{"formula": "Sn5O8", "sg": "#84", "xc": "DFT-r2SCAN", "ΔEf [eV atom⁻¹]": -1.68}
{"formula": "Zr5PtPb2", "sg": "#140", "xc": "DFT-r2SCAN", "computed E_gap [eV]": 0.00}
{"formula": "ZnN2O2F4", "sg": "#12", "xc": "HSE06+D3", "mean atomic volume [Å^3/atom]": 12.1}
{"formula": "Pb3Sn", "sg": "#176", "xc": "r2SCAN+rVV10", "ΔEf [eV atom⁻¹]": 0.06}